DFT results

cubic zirconium(IV) carbide (ZrC) in Fm-3m, antimony diffusion by exchange with a vacancy, occupying the C lattice site, associated with a missing C atom / RPBE on r²SCAN geometries (remark: not checked against measurements; activation energies built on it missed their lab check) / 3D migration barrier 3.14 eV / highest saddle-point energy for solute jumps, relative to the most stable solute–vacancy pair 2.77 eV
amorphous In-Zn mixed oxide with a molar In-to-Zn ratio of 2:1, Zn atom (bonded to 4 O; 3.36 Å from the defect) at an O vacancy (charge +2; the missing O was bonded to 2 In and 1 Zn; nearest metals In at 2.1 Å, Zn at 2.4 Å, In at 3.0 Å, Zn at 3.0 Å and In at 3.2 Å) / HSE06 on r²SCAN geometries (remark: such values missed their lab check; a learned potential made the glass; includes a lasting rearrangement of the glass) / ⁶⁷Zn quadrupolar coupling constant C_Q -32.8 MHz
Sn in the Σ7 (0001) twist grain boundary of HCP Ru, 1 solute atom per 1.33 nm² / RPBE (remark: only its sign in r2SCAN was checked against measurements) / solute-induced change in the work of separation per solute atom in the Rice-Wang model, lowest-energy site on either fracture surface (negative = embrittling) -1.67 eV
clean cubic TaN(100) in a distorted geometry, O atom (bonded to H, and to Ta of the surface) of intact adsorbed OH, adsorbed at an areal density of 0.65/nm² / r²SCAN+rVV10 (remark: the thin slab distorts; the surface is metastable, as it has a lower form) / d(O–H) 0.96 Å / adsorbate–substrate bond distance d(O–Ta) 1.94 Å / height h above the top non-H atom of the adsorbate-free slab 1.5 Å
zinc-blende boron monoarsenide, titanium substitutional on boron, overall spin moment 0 μB when the defect charge is +1, 1 μB when it is 0, metastable arrangement when it is +1 / DD-r²SCAN (remark: such barriers missed their lab check, and real ones can be far lower) / classical hole trapping barrier from configuration-coordinate potential energy curves, defect charge 0 before capture 0.70 eV / Marcus barrier height for hole trapping at the defect with charge 0 0.69 eV
ferroelectric lithium metatantalate, iron interstitial defect / HSE06 (remark: a lower state may be missing; the guest may have taken a host atom's site; this method missed its lab check on levels) / spectral width of the emission at room temperature (h⁺ capture, initial q = +2) 0.69 eV
amorphous multicomponent oxide with In, Ga and Zn cations in a mole ratio of 2:1:3, Zn atom (with a share of the trapped electrons; neighbours O at 1.93, 2.00 and 2.01 Å; nearest metal In at 2.52 Å; 1.86 Å from the defect) at an O vacancy (charge 0; the missing O was bonded to 3 In and 1 Zn; nearest metals In at 1.7 Å, Zn at 1.9 Å, In at 2.5 Å, In at 2.6 Å and In at 3.2 Å) / LAK on r²SCAN geometries (remark: such values missed their lab check; a learned potential made the glass; includes a lasting rearrangement of the glass) / ⁶⁷Zn quadrupolar coupling constant C_Q 15.6 MHz / quadrupolar asymmetry 0.20
O vacancy with added N near the amorphous SiO2/amorphous InGaZnO4 interface, z = 3.3 Å into amorphous InGaZnO4, with z = 0 at interface 1 / HSE06 (remark: one site in one model; the glass itself may hold the carrier; the passivant doesn't stay bonded at the defect; includes a wider rearrangement of the stack; an unsure charge correction; this method missed its lab check) / (+5/-1) charge transition level above the a-InGaZnO4 VBM 2.33 eV